a free-standing (001) film of 6 cation layers cut from monoclinic (P21/c) HfO2, 2×1 cell, bare, doped with 1 La for Hf and 1 interstitial H per 53 Å² cell, dopants in the outermost cation layer by r²SCAN on r²SCAN+rVV10 geometries (remark: the same calculation in r2SCAN+rVV10 missed its lab check) => energy change on moving La from the middle of the film to the given site (negative if favorable) -3.442 eV per La